Computed values

Within DFT-r2SCAN, the (112̄0) face of Ba₃CrS₅ (#193) (S termination above 2 Ba) is found to have a workfunction of 2.5 eV.